the gas-phase ion-pair formation e⁻ + BrCN → CN⁻ + Br⁺ + e⁻, parent molecule: cyanogen bromide by ωB97M-V//ωB97X-D3(BJ) (remark: not checked against measurements) => minimum energy thermochemically required for the reaction at 0 K 11.47 eV
the gas-phase dissociative ionization e⁻ + TiCl2(NH2)2 → TiCl2(NH2)⁺ + NH2 + 2 e⁻ by r2SCAN-D4//ωB97X-D3(BJ) (remark: not checked against measurements) => minimum energy thermochemically required for the reaction at 0 K 11.35 eV
gas-phase dissociative ionization e⁻ + BMe3(NCMe) → BMe3⁺ + MeCN + 2 e⁻, NCMe: acetonitrile by B2GP-PLYP-D3(BJ)//ωB97X-D3(BJ) (remark: not checked against measurements) => minimum energy thermochemically required for the reaction at 0 K 9.93 eV
reaction SO(OH)$_{2}$(g) + e⁻ → S(OH)$_{2}$⁺(g) + O(g) + 2e⁻, parent molecule: sulfurous acid by ωB97M-V//ωB97X-D3(BJ) (remark: not checked against measurements) => minimum energy thermochemically required for the reaction at 0 K 13.71 eV
gas-phase electron-impact dissociative ionization RuHCl$_{2}$ + e⁻ → Cl⁺ + RuHCl + 2e⁻ by r2SCAN-D4//ωB97X-D3(BJ) (remark: not checked against measurements; a ground state's spin is unsure) => minimum energy thermochemically required for the reaction at 0 K 17.12 eV
gas-phase electron-impact dissociative ionization BCl$_{2}$ + e⁻ → Cl⁺ + BCl + 2e⁻ by CCSD(T)//ωB97X-D3(BJ) (remark: not checked against measurements) => minimum energy thermochemically required for the reaction at 0 K 16.19 eV
reaction MoSCl$_{3}$(g) + e⁻ → MoSCl$_{2}$⁺(g) + Cl⁻(g) + e⁻ by CCSD(T)//ωB97X-D3(BJ) (remark: not checked against measurements; some of this molecule's thresholds have a large triples correction) => minimum energy thermochemically required for the reaction at 0 K 8.52 eV
electron-impact dissociative attachment of ScOF gas forming ScO and F⁻ by B2GP-PLYP-D3(BJ)//ωB97X-D3(BJ) (remark: not checked against measurements) => minimum energy thermochemically required for the reaction at 0 K 2.61 eV
SiCl$_{3}$⁺ + O$_{2}$CH + 2e⁻ channel in electron ionization of gas-phase SiCl$_{3}$(O$_{2}$CH) by B2GP-PLYP-D3(BJ)//ωB97X-D3(BJ) (remark: not checked against measurements) => minimum energy thermochemically required for the reaction at 0 K 12.98 eV
dissociative attachment of a free electron to SnFBr$_{2}$ (gas phase, products SnBr$_{2}$⁻ and F) by PBE0-D3(BJ)//ωB97X-D3(BJ) (remark: not checked against measurements) => minimum energy thermochemically required for the reaction at 0 K 1.21 eV
electron-impact dissociative attachment of BOBr gas forming BO and Br⁻ by ωB97M-V//ωB97X-D3(BJ) (remark: not checked against measurements) => minimum energy thermochemically required for the reaction at 0 K 1.19 eV
gas-phase electron-impact dissociative ionization MgFCl + e⁻ → Cl⁺ + MgF + 2e⁻ by B2GP-PLYP-D3(BJ)//ωB97X-D3(BJ) (remark: not checked against measurements) => minimum energy thermochemically required for the reaction at 0 K 17.54 eV
electron-impact dissociative attachment of MoF$_{2}$Cl gas forming MoFCl and F⁻ by ωB97M-V//ωB97X-D3(BJ) (remark: not checked against measurements) => minimum energy thermochemically required for the reaction at 0 K 2.00 eV
the gas-phase dissociative electron attachment e⁻ + CuCl(C2Me2) → Cu(C2Me2)⁻ (as loosely held pieces) + Cl, C2Me2: 2-butyne by r2SCAN-D4//ωB97X-D3(BJ) (remark: not checked against measurements) => minimum energy thermochemically required for the reaction at 0 K 4.49 eV
dissociative ionization of gaseous SnF$_{4}$(AsH$_{3}$) by electron impact to give SnF$_{4}$ + AsH$_{3}$⁺ + 2 e⁻ by r2SCAN-D4//ωB97X-D3(BJ) (remark: not checked against measurements) => minimum energy thermochemically required for the reaction at 0 K 10.20 eV
the gas-phase dissociative ionization e⁻ + Ru(O)H2 → Ru(O)H⁺ + H + 2 e⁻ by PBE0-D3(BJ)//ωB97X-D3(BJ) (remark: not checked against measurements; a ground state's spin is unsure) => minimum energy thermochemically required for the reaction at 0 K 11.83 eV
dissociative attachment of a free electron to HNO (gas phase, products NO⁻ and H) by B2GP-PLYP-D3(BJ)//ωB97X-D3(BJ) (remark: not checked against measurements) => minimum energy thermochemically required for the reaction at 0 K 1.78 eV
gas-phase dissociative ionization e⁻ + PH(NMe2) → PH + NMe2⁺ + 2 e⁻ by r2SCAN-D4//ωB97X-D3(BJ) (remark: not checked against measurements; a ground state's spin is unsure; the ion is taken intact, though it has a lower isomer) => minimum energy thermochemically required for the reaction at 0 K 11.35 eV
the gas-phase dissociative ionization e⁻ + Mo(NtBu)2H → Mo(NtBu)H⁺ + NtBu + 2 e⁻ by PBE0-D3(BJ)//ωB97X-D3(BJ) (remark: not checked against measurements; the double hybrid and the other functionals disagree) => minimum energy thermochemically required for the reaction at 0 K 11.11 eV
the gas-phase ion-pair formation e⁻ + WCl5(OH) → WCl4(OH)⁺ + Cl⁻ + e⁻ by r2SCAN-D4//ωB97X-D3(BJ) (remark: not checked against measurements) => minimum energy thermochemically required for the reaction at 0 K 6.98 eV
the gas-phase dissociative ionization e⁻ + Al(SiH3) → Al⁺ + SiH3 + 2 e⁻ by ωB97M-V//ωB97X-D3(BJ) (remark: not checked against measurements) => minimum energy thermochemically required for the reaction at 0 K 8.13 eV
dissociative attachment of a free electron to TiCl$_{3}$(NSi$_{2}$H$_{6}$) (gas phase, products TiCl$_{2}$(NSi$_{2}$H$_{6}$)⁻ and Cl) by B2GP-PLYP-D3(BJ)//ωB97X-D3(BJ) (remark: not checked against measurements) => minimum energy thermochemically required for the reaction at 0 K 2.53 eV
electron-impact dissociative attachment of SiFI gas forming SiF and I⁻ by CCSD(T)//ωB97X-D3(BJ) (remark: not checked against measurements) => minimum energy thermochemically required for the reaction at 0 K 0.08 eV
reaction MoOCl(NH$_{2}$)(g) + e⁻ → MoCl(NH$_{2}$)⁺(g) + O(g) + 2e⁻ by B2GP-PLYP-D3(BJ)//ωB97X-D3(BJ) (remark: not checked against measurements; a ground state's spin is unsure) => minimum energy thermochemically required for the reaction at 0 K 14.36 eV